GGA-PBEsol predicts that CoPdPt6Si4 in Pm, #6 has a mean bond length at the Si site for 7-fold coordination of 2.454 angstrom.